First-principles data

formula, symmetry, case, functional, remark, result
Hf3TaC4, #47, -, r2SCAN, -, electron-phonon coupling constant λ 0.398; electrons' mean free path at 300 K 10.16 nm
TiW, Imma, on the lattice of TiV, r2SCAN, -, electron-phonon coupling constant λ 0.586; electrons' mean free path at 300 K 4.111 nm
ordered W0.5Mo0.5Pt, #25, -, r2SCAN, -, electron-phonon coupling constant λ 0.370; electrons' mean free path at 300 K 6.800 nm
Sc4OSe3, Cmmm, on the lattice of Sc4CSe3, PBEsol, doubtful, electron-phonon coupling constant λ 0.342; electrons' mean free path at 300 K 3.530 nm
HfNiSi, #139, -, r2SCAN, doubtful, electron-phonon coupling constant λ 0.518
IrAl3, #13, -, r2SCAN, -, electron-phonon coupling constant λ 0.381; electrons' mean free path at 300 K 8.846 nm
LaRh2Pt3, #65, -, r2SCAN, -, electron-phonon coupling constant λ 0.429; electrons' mean free path at 300 K 5.572 nm
Ti3Ga, #223, -, r2SCAN, -, electron-phonon coupling constant λ 0.687; electrons' mean free path at 300 K 1.894 nm